Calculated properties

Co₆BSn₂(111) slab (Fm3̄m), 4.3 Å thick film; r2SCAN+rVV10; mean density of states in a window of roughly ±0.2 eV centred on EF: 0.513 states/eV per atom; largest local magnetic moment (spin contribution): 1.653 μB
NiCo₅ (P6̄2m); BEEF-vdW; mean density of states in a window of roughly ±0.2 eV centred on EF: 0.862 states/eV per atom; spin polarisation in the vicinity of the Fermi level: -67.94 %; largest local magnetic moment (spin contribution): 1.636 μB
NiPtBi2 (P-3m1), (10-10) surface, 11.1 Å film; DFT (PBEsol); mean density of states in a window of roughly ±0.2 eV centred on EF: 0.561 states/eV per atom
Al₂MgBaSi (Imm2); hybrid DFT (HSE06); mean density of states in a window of roughly ±0.2 eV centred on EF: 0.214 states/eV per atom